1. a-InGaZnO4 (low density, 5.24 g/cc), Ga atom (bonded to 4 O; 3.77 Å from the defect) at an O vacancy holding one H (charge -1; as H on metal; the missing O was bonded to 2 Ga and 2 Zn; nearest metals Ga at 1.8 Å, Zn at 2.5 Å, Ga at 2.9 Å, In at 3.3 Å and Zn at 3.5 Å): DFT-r2SCAN (remark: such values missed their lab check; a learned potential made the glass; it may ionize in a larger cell; metals trap two of the electrons, and in HSE06 such forms are almost never as stable as charge +1; includes a lasting rearrangement of the glass) ⁷¹Ga C_Q -12.0 MHz, EFG asymmetry parameter η 0.46
2. Al3Nb [I4/mmm, #139], (100) surface, D022 structure, 15.3 Å slab, relaxed in the 1×1 cell, cut between atomic planes 1.92 Å apart, with Nb and Al outermost on both sides, for the Al atom 1.92 Å below the outermost atom: DFT-r2SCAN vertical shift from the bulk lattice site (positive towards the vacuum) -0.01 Å, lateral atomic relaxation from the bulk-truncated position 0.00 Å, QTAIM atomic charge 0.40 e, d_min(Al-Nb) 2.662 Å
3. F-exchanged Si(111):H (one H per top Si atom) with 7.8 H per nm² converted to F, surface area of 1.15 nm² per cell: rev-vdW-DF2//r2SCAN+rVV10 (remark: r2SCAN+rVV10 missed its lab check on level shifts) vacuum level shift relative to the unmodified surface, referenced to the electrostatic potential deep in the slab 1.85 eV
4. otherwise unpassivated Si(001)-(2×1) with Ge in the topmost layer, reaction In(CH3)2* → InCH3* + CH3* (decomposition of an adsorbed fragment; the group's CH3 moves to a surface Ge atom that is three or more bonds from its site, and its In atom bonds to a surface Ge atom that is two bonds from its site) at the two atoms of one dimer (Ge-In(CH3)2 and Ge-CH3), A = 2.36 nm² per surface cell: r2SCAN+rVV10 (remark: this method missed its lab check on barriers; a state with two lone dangling bonds may have a lower, spin-polarized form) barrier height 0.11 eV
5. solution reaction HF + SiF3(CH(SiH3)2) → SiF4 + SiH3(CH2SiH3) (solvent: water), purely implicit solvation in pure water, undissociated molecules at 1 M: ωB97M-V/C-PCM//B3LYP-D4 (remark: checked against only a few measurements) change in Gibbs energy on reaction at 25 °C -97.0 kJ mol⁻¹
6. Y-doped polar orthorhombic Hf0.5Zr0.5O2 (Pca2₁) with Y on 6.25% of cation sites and charge-compensating vacancies on 1.56% of O sites, -1% biaxial strain relative to the polar phase's (001) plane, lowest-energy orientation for this phase, one Hf15Zr15Y2O63 SQS cell: DFT (LDA) (remark: not checked against measurements) smallest of the three pseudocubic lattice parameters 4.962 Å, median of the three pseudocubic lattice parameters 5.079 Å, max(a_pc, b_pc, c_pc) 5.155 Å
7. gas-phase reaction SbH2(OEt) → SbH2(OH) + C2H4: ωB97M(2)//PBE0-D3(BJ) (remark: not checked against measurements) one-step enthalpy of the transition state relative to the reactants at 298 K 260.9 kJ mol⁻¹
8. Bi2CoHf6 [P-62m, #189], r2SCAN-relaxed structure: r2SCAN + Boltzmann transport with a constant mean free path (remark: this method missed its lab check; so anisotropic that a polycrystal's value can lie far from the mean) apparent Hall density at T = 295 K based on the magnitude of the average R_H 0.571 ×10²² cm⁻³
9. gas-phase reaction Hf(N(CH3)2)4 + cyclo[CH2SiH2CH2SiH2] → Hf(CH2SiH2CH2SiH2N(CH3)2)(N(CH3)2)3, second reactant: a molecular model of a carbosilane ring of two Si; surface modeled: a low-k organosilicate: ωB97X-D3(BJ) internuclear separation of the reacting Hf–N bond in the first reactant 2.05 Å, Mayer's bond order for the reacting hafnium-nitrogen bond in the first-listed reactant 1.04, first reactant's Hirshfeld charge on hafnium 0.70 e, internuclear distance of the reacting Si–C bond in the second reactant 1.89 Å, Mayer bond order of the reacting Si-C bond in the second reactant 1.03, Hirshfeld atomic charge of Si at the reaction center in reactant 2 0.34 e
10. alpha-quartz O2Si, pair made of an O vacancy and a S atom occupying an O lattice site, M_tot = 1 μ_B at q = +1, M_tot = 0 μ_B at q = 0, metastable state at q = +1: DD-r2SCAN (remark: one charge is never the lowest (negative U); such values missed their lab check) PL band width W(0 K) for electron capture by the +1 state 0.65 eV, photoluminescence linewidth at 0 K for recombination of a valence-band hole with the defect in charge state 0 0.64 eV
11. HfF4(100), reaction Hf* + 4 F* + 2 Hacac(g) → Hf vacancy + HfF2(acac)2(g) + 2 HF(g) at a top Hf atom (originally bonded to 6 F), 1.52 nm² cell: rev-vdW-DF2//r2SCAN+rVV10 (remark: r2SCAN+rVV10 missed its lab check on which materials etch) overall ΔE per removed atom 2.34 eV
12. F-doped silicon oxide (SiOF) with 7 at.% F (amorphous Si36F8O68 model), one H2 molecule, deepest energy well in a single cell, centered 3.13 Å from the closest atom of the undisturbed matrix, with a closest contact of 2.97 Å between H and O: rev-vdW-DF2 on r2SCAN+rVV10 geometries (remark: not checked against measurements; the glass is a bond-switching model) E(host + dissolved gas) − E(host) − E(free gas) -0.13 eV
13. F impurity at the Σ7 (321)[-111] symmetric tilt grain boundary of face-centered cubic Rh, solute replacing Rh at 1.8 Å from the GB plane, coverage of 1 atom per 0.81 nm²: DFT-r2SCAN (remark: this method missed its lab check) segregation energy relative to a substitutional site in bulk Rh (negative = favorable segregation) -1.00 eV
14. HfO2:(Gd,Ta) in the polar Pca2₁ phase, on 6.25% and 6.25% of cation sites respectively, cell relaxed to zero stress, single Hf28Gd2Ta2O64 SQS, all units switched together via the tetragonal structure: r2SCAN+rVV10 (remark: not checked against measurements) barrier height for polarization switching 66.8 meV per formula unit, relative energy of the reversed state (initial state = 0, dopants not redistributed) -4.0 meV per formula unit, P_s = ΔP/2 along the c axis 53.4 μC cm⁻²
15. reaction HCl* → Cl* + H* on Si-terminated C54-TiSi2(111) precovered with 8.8 Si per nm², in-plane cell area 1.36 nm²: harmonic transition-state theory on optB88-vdW//rev-vdW-DF2 (remark: the same calculation in rev-vdW-DF2 missed its lab check on clean surfaces' barriers) log10(k_f/s⁻¹) at 200 °C 9.0, log10(k_f/s⁻¹) at 300 °C 9.5, log10(k_f/s⁻¹) at 400 °C 9.8, log₁₀(k_−1/s⁻¹), reverse step, per site with θ = 1 for each reacting adsorbate, T = 300 °C 2.3, log10 of the reaction probability per gas-surface collision at 300 °C -2.4
16. ordered In0.125Al0.875N [Cm, #8], C atom occupying a N lattice site, ordered alloy, Wyckoff position 2a, coordinated by 4 Al at an average distance of 1.92 Å: DFT-HSE06 (remark: not checked against measurements) PL band width W(300 K) for electron capture by the 0 state 0.59 eV